Calculated properties

| formula | system | method | remark | absolute height of the 1st of 2 peaks in the oxygen K-edge absorption spectrum [Mb] | σ<sub>peak</sub> (O K-edge, 2nd of 2 peaks) [Mb] |
|---|---|---|---|---|---|
| amorphous InGaZnO4 of low density (5.24 g/cm³) | O atom (neighbours Ga at 1.95 Å (which has 5 O), In at 2.07 Å (5 O), In at 2.07 Å (6 O)), defect-free, quenched sample 6, 1 eV broadening, energy scale calibrated to ZnO's measured peak | LAK with a full core hole on r²SCAN geometries | not checked against measurements; a learned potential made the glass | 0.87 | 0.60 |